| crystal | space group | method | result |
|---|---|---|---|
| Li2 Pu1 Rb2 Se4 | C2/m, monoclinic | r2SCAN+rVV10 | sizes of spin moments (with spin-orbit coupling, Pu) 4.00 μB |
| Co1 Ru2 W1 | P4/mmm, tetragonal | DFT (r2SCAN) | sizes of spin moments (with spin-orbit coupling, Co) 1.02 μB |
| Bi1 Mg1 O6 Pu1 | P$\bar{3}$1c, trigonal | DFT (r2SCAN) | sizes of spin moments (with spin-orbit coupling, Pu) 1.09 μB |
| K1 Se4 Tl2 U1 | P2/m, monoclinic | r2SCAN+rVV10 | sizes of spin moments (with spin-orbit coupling, U) 1.28 μB |
| Am1 Au4 | I4/mmm, tetragonal | DFT (r2SCAN) | sizes of spin moments (with spin-orbit coupling, Am) 6.16 μB |
| Al2 Mo1 Pt9 | P4/mmm, tetragonal | DFT (r2SCAN) | sizes of spin moments (with spin-orbit coupling, Mo) 0.65 μB |
| Au3 Ti1 Zn2 | P4/mmm, tetragonal | DFT (r2SCAN) | sizes of spin moments (with spin-orbit coupling, Ti) 0.78 μB |
| Fe1 Ni2 Te6 | C2/m, monoclinic | r2SCAN+rVV10 | sizes of spin moments (with spin-orbit coupling, Fe) 1.71 μB |
| Cr4 Ga1 Te8 | F$\bar{4}$3m, cubic | r2SCAN+rVV10 | sizes of spin moments (with spin-orbit coupling, Cr) 3.10 μB; sizes of spin moments (with spin-orbit coupling, Te) 0.16 μB; net spin moment (with spin-orbit coupling) 11.36 μB per formula unit |
| Bi1 Gd3 O7 | Cmcm, orthorhombic | DFT (r2SCAN) | sizes of spin moments (with spin-orbit coupling, Gd) 6.82 μB |
| Ba1 I6 In2 Mn1 | R3, rhombohedral | r2SCAN+U+rVV10 | sizes of spin moments (with spin-orbit coupling, Mn) 4.62 μB |
| ordered Ba$_2$FeW$_{0.5}$Mo$_{0.5}$O$_6$ | C2, monoclinic | r2SCAN+U | sizes of spin moments (with spin-orbit coupling, Fe) 3.48 μB |